DFT results

[SevenNet-l3i5 (machine-learned potential)] triclinic Ba2SiGeTe6 in No. 2, P-1 site ordering, fraction of unlike pairs = 100%: bulk modulus K = 16 GPa
[PBEsol] hexagonal BaGe3O4 in No. 190: minimum optical phonon frequency ω_min at the Γ point (imaginary modes negative) = 64.67 cm⁻¹, average ε_∞ = 5.442, polarization-averaged long-wavelength refractive index = 2.333, extraordinary minus ordinary refractive index = 0.015
[GAM] Ru4Ir5 in I4/mmm: V/N = 14.0 Å3/atom
[r2SCAN] tetragonal TlRb2Cl5 in No. 107: V/N = 34.3 Å3/atom